Calculations on MgScAu2Si2 [P-6m2] with MACE-MPA-0 (machine-learned potential) yield a c44 of 34.66 GPa, a Poisson's ratio ν_H in the Hill approximation of 0.320, a longitudinal wave speed c_L in a polycrystal of 4.203 km/s, a transverse wave speed c_T in a polycrystalline solid of 2.162 km/s and a Debye temperature from elastic constants of 276.6 K. Calculations on tetragonal In₇P₂As₂Sb₃ [I4̄m2, tetragonal] with hybrid DFT (HSE06) (remark: doubtful: the gap is so narrow that the bands may be inverted) yield a harmonic average of the effective mass of holes over crystal directions of 0.056 mₑ. Calculations on tetragonal LaRuSn₃ [I4mm, tetragonal] with revTPSS yield a ΔE_f of -0.5 eV atom⁻¹. Calculations on MgSiO3 [R32] with MS0 (remark: doubtful) yield a harmonic average of the effective mass of holes over crystal directions of 2.691 mₑ. Calculations on MoGe2 [Fddd] (on the lattice of TiGe2) with DFT (r2SCAN) yield an average distance from each atom to its closest neighbor of 2.619 Å and a mean distance between the molybdenum site and the 10 closest atoms of 2.784 Å. With SevenNet-0 (machine-learned potential), we obtain for GeTiO4 [Cc] (+2% biaxial strain in the (100) plane, other dimensions held) (remark: without LO-TO splitting) a highest optical phonon frequency at Γ of 985 cm⁻¹. With PBEsol+D3(BJ), we obtain for CsSrInBr6 [P312] (on the lattice of CsSrInCl6) a mean high-frequency relative permittivity of 3.148, a directionally averaged long-wavelength refractive index of 1.774 and a n_e − n_o of -0.063. With DFT (PBEsol), we obtain for hexagonal SrAuSi [P6₃/mmc, hexagonal] a ΔE_f of -0.7 eV atom⁻¹. With hybrid DFT (HSE06), we obtain for trigonal SrZn₂Bi₂ [P3̄m1, trigonal] a ΔE_f of -0.4 eV atom⁻¹. With SCAN+rVV10, we obtain for monoclinic Cs₃KRb₂Au₃Cl₃ [Cm, monoclinic] (remark: doubtful) a harmonic average of the effective mass of holes over crystal directions of 4.102 mₑ. Calculations on tetragonal Sc₃RhNi₂ [P4/mmm, tetragonal] with vdW-DF yield a ΔE_f of -0.7 eV atom⁻¹. In the lab, KNa2Sb (cubic, AlCu2Mn type, Fm-3m) shows a band gap of 1.0 eV (p-type). With DFT (r2SCAN), we obtain for KNa2Sb [R3m] a computed band gap of 0.6 eV.